According to DFT (PBEsol), SrPbHf2O6 [Amm2] (-0.8% uniaxial strain along [010]) has a volume of 13.7 Å³ per atom. At the r2SCAN meta-GGA level, Ni$_{3}$NF$_{12}$ [Im-3m, #229] shows a largest spin moment on one atom of 1.510 μB.